First-principles data

Crystal, Symmetry, Method, Density of states within about 0.2 eV of the Fermi level [states/eV per atom], Mean Fermi velocity [10⁵ m/s], Shear modulus (Hill average) [GPa], Young's modulus (Hill average) [GPa], Elastic constant C11 [GPa], Elastic constant C12 [GPa]
MgAu2Ga, Fm-3m, DFT (PBEsol), 0.287, 10.87, 11.64, 33.64, 103.8, 102.1